r2SCAN gives the copper aluminum telluride CuAl5Te8 (space group C2) (remark: signs depend on the cell's orientation) a second harmonic generation (SHG) coefficient d16 of -38.5 pm/V, a second harmonic generation (SHG) coefficient d23 of 35.7 pm/V, a second harmonic generation (SHG) coefficient d22 of -8.20 pm/V and a second harmonic generation (SHG) coefficient d14 of 0.77 pm/V.